Computed values

## Ru₂CsAs₂ [I4/mmm], r2SCAN structure
LAK results
mean Fermi velocity v_F: 4.11 ×10⁵ m/s

## Nb₂LaRb₂O₇ [Cmcm], r2SCAN structure, axes c < b < a
r2SCAN+SOC results
mean Fermi velocity v_F: 5.67 ×10⁵ m/s

## Mo₆CaS₈ [R-3], r2SCAN structure
LAK results
mean Fermi velocity v_F: 1.61 ×10⁵ m/s

## AuNi₃Si₆ [R-3m], r2SCAN structure
LAK results
mean Fermi velocity v_F: 10.1 ×10⁵ m/s

## antiperovskite InLa₃C, r2SCAN structure
HSE results
mean Fermi velocity v_F: 3.21 ×10⁵ m/s

## Al₃Zr₄ [P6/mmm], r2SCAN structure
GGA-PBEsol results
mean Fermi velocity v_F: 4.97 ×10⁵ m/s

## Ni₄Sc₃Ge₄ [Immm], r2SCAN structure, axes a < b < c
LAK results
mean Fermi velocity v_F: 3.46 ×10⁵ m/s

## Cd₂Ba₃As₄ [C2/m], r2SCAN structure, axes b < c < a
r2SCAN+SOC results
remark: without dispersion, so weakly bound layers or chains may lie too far apart; its Fermi surface is small, so slight doping could change this greatly; it has a gap, or nearly one, in some functional, so may be no metal
mean Fermi velocity v_F: 2.70 ×10⁵ m/s

## Zr2SnC MAX phase [P63/mmc], r2SCAN structure
LAK results
mean Fermi velocity v_F: 7.50 ×10⁵ m/s

## tungsten digermanide [Pnma], r2SCAN structure, axes b < a < c
LAK results
mean Fermi velocity v_F: 4.21 ×10⁵ m/s

## Rh₃Nb [P6₃/mmc], r2SCAN structure
r²SCAN results
mean Fermi velocity v_F: 5.47 ×10⁵ m/s

## Rh₃YB₂ [P6/mmm], r2SCAN structure
HSE results
mean Fermi velocity v_F: 6.84 ×10⁵ m/s

## SnCdLi₂ [Fm-3m], r2SCAN structure
r2SCAN+SOC results
remark: the lattice has imaginary phonons at 295 K in one or more functionals
mean Fermi velocity v_F: 10.9 ×10⁵ m/s

## Ba₃Li₄Sb₄ [Immm], r2SCAN structure, axes a < b < c
r2SCAN+SOC results
remark: without dispersion, so weakly bound layers or chains may lie too far apart; its Fermi surface is small, so slight doping could change this greatly; it has a gap, or nearly one, in some functional, so may be no metal
mean Fermi velocity v_F: 2.73 ×10⁵ m/s

## Be₂Zr [P6/mmm], r2SCAN structure
LAK results
remark: the lattice has imaginary phonons at 295 K in one or more functionals
mean Fermi velocity v_F: 5.13 ×10⁵ m/s

## TiNiSi-type SnPdLa, r2SCAN structure, axes b < a < c
r²SCAN results
mean Fermi velocity v_F: 3.26 ×10⁵ m/s